Simulation summary

At the DFT (r2SCAN) level, Ca4N2BrF (R-3m) shows a shear modulus μ of 43 GPa and a Young's modulus of 106 GPa.